crystal; symmetry; system; functional; remark; result; experiment
Al₄Se₃S; P3m1, trigonal; -; PET-MAD-S 1.6+D3(BJ) (machine-learned potential); without LO-TO splitting; highest Γ-point phonon frequency 449 cm-1; -
LiCuGa2S4; Aem2; -; GGA-PBEsol; -; heat of formation -0.78 eV/atom; -
Ga₄PN₃; P4̄3m, cubic; on the lattice of Ga4AsN3; GGA-PBEsol; -; "average distance from each atom to its closest neighbor 2.056 angstrom; average P-site bond length (4 nearest neighbors) 2.237 angstrom"; -
WSTe; -; sheet; GGA-PBEsol; -; calculated Eg (direct) 1.677 eV; -
SrAl₂ZrO₆; R32, rhombohedral; at 8 GPa; PET-OMAD-S (machine-learned potential); -; volume per atom 9.8 Å3/atom; -
BePbF4; Pnma; -; LAK; -; calculated Eg 5.80 eV; -
14H-SiC; P3m1; +3% biaxial strain in the (10-10) plane, other dimensions held; GGA-PBEsol; -; average electron effective mass 0.45 m₀; unstrained SiC (alpha, wurtzite, P63mc): electron mass 0.6 m_e (300 K)
ScGaAl₂N₄; Pm, monoclinic; -; r²SCAN; -; "lowest zone-centre optic mode frequency (negative when imaginary) 152.9 cm-1; relative permittivity εr (electronic contribution, averaged over directions) 5.113; static refractive index n(0) averaged over directions 2.261"; -
Ag₃Sb; Pm3̄m, cubic; -; GGA-PBEsol; -; density of states within about 0.2 eV of the Fermi energy 0.294 states/eV per atom; -
GeSc₂Se₂Te₂; I4̄m2, tetragonal; -; r²SCAN; -; calculated Eg (direct) 0.597 eV; -
CeP; Fm3̄m, cubic; -; SevenNet-l3i5 (machine-learned potential); without LO-TO splitting; highest Γ-point phonon frequency 214 cm-1; -
Ce₂GaSb₄As; I4mm, tetragonal; -; PET-OMat-S (machine-learned potential); -; "G_Hill 21.25 GPa; E_VRH 57.11 GPa; single-crystal elastic constant C11 84.25 GPa; single-crystal elastic constant C12 63.42 GPa; single-crystal elastic constant C13 42.99 GPa; single-crystal elastic constant C33 83.83 GPa"; -
Al₃NPAs; P3m1, trigonal; -; PBE+D3; -; volume per atom 17.7 Å3/atom; -
GeSiO₄; Cmmm, orthorhombic; +1% uniaxial strain along [100]; HSE; -; calculated Eg (direct) 4.316 eV; -
Al₂PAs; R3m, rhombohedral; +0.75% biaxial strain in the (11-20) plane; SevenNet-0+D3(BJ) (machine-learned potential); -; volume per atom 21.7 Å3/atom; -
K₆IrCrF₁₂; R3̄m, rhombohedral; -; r²SCAN; -; net spin moment 0.15 Bohr magnetons per atom; -